{"formula": "cesium lutetium telluride CsLuTe₂", "sg": "P6₃/mmc, no. 194", "xc": "hybrid DFT (HSE06)", "calculated smallest direct gap [eV]": 2.68, "calculated band gap including spin-orbit coupling [eV]": 1.64}
{"formula": "rhodium indium antimonide Rh₂In₃Sb", "sg": "I4̄m2, no. 119", "xc": "DFT (r2SCAN)", "D_calc [g cm⁻³]": 8.80, "ΔE vs. competing phases [meV/atom]": 34, "crystal binding energy relative to isolated atoms [eV/atom]": 3.86, "density of states at the Fermi energy [per eV per atom]": 0.50}
{"formula": "Mg₃(SO₄)₂(SeO₄)", "sg": "Pnma, no. 62", "case": "(130) surface plane", "xc": "DFT (r2SCAN)", "ionization energy [eV]": 7.83}
{"formula": "CsCu2VTe4", "sg": "Ama2", "xc": "DFT (r2SCAN)", "formation enthalpy [eV/atom]": -0.56}
{"formula": "AuGaO2", "sg": "P63/mmc", "xc": "DFT (r2SCAN)", "D_calc [g cm⁻³]": 10.31, "ΔE vs. competing phases [meV/atom]": 3, "crystal binding energy relative to isolated atoms [eV/atom]": 4.32}
{"formula": "Zn₃SbTe₂ (011) surface", "sg": "Cmc2₁, no. 36", "xc": "r2SCAN+rVV10", "γ_surf [J/m²]": 0.41}
{"formula": "Ti4Pt4AlGe3", "sg": "P-43m", "xc": "DFT (r2SCAN)", "shear modulus G [GPa]": 51, "elastic modulus (E) [GPa]": 138}
{"formula": "NaCuSnTe2", "sg": "Pnma", "case": "(100) surface", "xc": "r2SCAN+rVV10", "γ_surf [J/m²]": 0.29}
{"formula": "Ir₂Ga intermetallic", "sg": "P4/mmm, no. 123", "case": "neutral missing iridium atom (v(Ir)), Ir-rich", "xc": "DFT (r2SCAN)", "formation energy [eV]": 0.83}
{"formula": "manganese iron germanide Mn₃Fe₃Ge₂", "sg": "P6̄m2, no. 187", "xc": "DFT (r2SCAN)", "formation enthalpy [eV/atom]": -0.04}
{"formula": "ordered GeTe₀.₇₅Se₀.₂₅", "sg": "P3m1, no. 156", "xc": "DFT (r2SCAN)", "D_calc [g cm⁻³]": 5.45, "crystal binding energy relative to isolated atoms [eV/atom]": 3.20}
{"formula": "CrFePt₂ intermetallic", "sg": "P4/mmm, no. 123", "xc": "DFT (r2SCAN)", "largest site-resolved magnetic moment [μ_B]": 3.30, "saturation magnetisation μ_0M_s [T]": 0.00, "magnitude of the spin polarization at the Fermi level [%]": 77, "energy gain of the FM state over the most stable alternative spin configuration [meV per magnetic atom]": -286}
{"formula": "ordered Hf₁₁Ta₀.₅Nb₀.₅O₁₂N₈ (101̄) surface", "sg": "Pm, no. 6", "xc": "DFT (r2SCAN)", "remark": "may be polar", "γ_surf [J/m²]": 1.33}
{"formula": "cesium bismuth telluride CsBiTe₂", "sg": "R3̄m, no. 166", "xc": "r2SCAN+rVV10", "shear modulus G [GPa]": 16, "elastic modulus (E) [GPa]": 40}
{"formula": "L12 FePd₃", "sg": "Pm3̄m, no. 221", "xc": "DFT (r2SCAN)", "net spin moment [μ_B/atom]": 1.11, "lab value": "saturation moment per atom 1 μB (Cu3Au type, approximate value)"}
{"formula": "Nb7S12F", "sg": "P31m", "case": "(0001) surface", "xc": "r2SCAN+rVV10", "γ_surf [J/m²]": 0.05}
{"formula": "Zr24OsW7N48", "sg": "Cm", "xc": "DFT (r2SCAN)", "remark": "the magnetic order is undecided", "largest site-resolved magnetic moment [μ_B]": 0.60, "saturation magnetisation μ_0M_s [T]": 0.02}
{"formula": "Cs2CaSiO4", "sg": "Pca21", "case": "(012) surface, another cut", "xc": "DFT (r2SCAN)", "remark": "perhaps lowered by a distortion", "γ_surf [J/m²]": 0.55}
{"formula": "magnesium beryllium nitride Mg₇Be₁₆N₁₅", "sg": "P3̄1m, no. 162", "xc": "hybrid DFT (HSE06)", "calculated energy band gap [eV]": 2.28}
{"formula": "Cu3NbO6", "sg": "Ia-3", "xc": "DFT (r2SCAN)", "formation enthalpy [eV/atom]": -1.38}
{"formula": "ordered Ga₁.₅Al₀.₅O₃", "sg": "P1̄, no. 2", "xc": "DFT (r2SCAN)", "self-trapped hole level depth [eV]": 1.90, "self-trapped hole (STH) binding energy [eV]": 0.68}
{"formula": "ordered Mg₀.₂₅Hg₀.₇₅Te", "sg": "I4̄2m, no. 121", "xc": "hybrid DFT (HSE06)", "calculated smallest direct gap [eV]": 0.80, "calculated band gap including spin-orbit coupling [eV]": 0.50}
{"formula": "Hf₄Ge₇MoF₃₂", "sg": "Pm, no. 6", "xc": "r2SCAN+rVV10", "D_calc [g cm⁻³]": 4.70, "ΔE vs. competing phases [meV/atom]": 122, "crystal binding energy relative to isolated atoms [eV/atom]": 5.01}
{"formula": "Zr₄N₅Te", "sg": "P3̄m1, no. 164", "case": "rich: N", "xc": "DFT (r2SCAN)", "surface formation energy of the most favourable termination of the easiest face at the N-rich extreme [J/m²]": 0.18, "Φ (lowest-energy face, lowest-energy termination, N-rich limit) [eV]": 5.55}
{"formula": "Tl₆W₂TeO₁₈", "sg": "P3, no. 143", "xc": "r2SCAN+rVV10", "net spin moment [μ_B/atom]": 0.00}
{"formula": "YOCl", "sg": "Pmmn, no. 59", "xc": "hybrid DFT (HSE06)", "calculated energy band gap [eV]": 6.59}
{"formula": "Na₂Sr₃YCuZn₄Si₅", "sg": "R3m, no. 160", "xc": "r2SCAN+rVV10", "formation enthalpy [eV/atom]": -0.43}
{"formula": "Rb2HgI2Cl2", "sg": "P21/m", "xc": "hybrid DFT (HSE06)", "calculated smallest direct gap [eV]": 3.39, "calculated band gap including spin-orbit coupling [eV]": 3.17}
{"formula": "orthorhombic WF₆", "xc": "r2SCAN+rVV10", "formation enthalpy [eV/atom]": -2.92, "lab value": "WF6 (phase not stated): formation enthalpy -2.591 eV/atom (solid, referred to 298 K, above its melting point)"}
{"formula": "orthorhombic SrHfO₃", "sg": "Pnma, no. 62", "case": "missing oxygen atom (v(O))", "xc": "the study of a defect in DD-RSH-CAM (with r2SCAN's lattice and size correction)", "anion vacancy donor level below the conduction band minimum (DD-RSH-CAM) [eV]": 1.89, "deepest defect level from the nearest band edge (DD-RSH-CAM) [eV]": 2.82}
{"formula": "ZrSn3O8", "sg": "P-421m", "xc": "DFT (r2SCAN)", "incompressibility [GPa]": 208}
{"formula": "Na₂Li₂ZnTeO₆", "sg": "Fddd, no. 70", "case": "ion: O, by: vacancy, directions: 1", "xc": "a learned potential (on structures that it relaxed and DFT didn't)", "diffusion barrier of oxygen vacancies along the easiest route, computed with a machine-learning force field (MLFF) [eV]": 2.59}